- Rb3ClBr2 (Immm): r2SCAN volume 39.7 Å³ per atom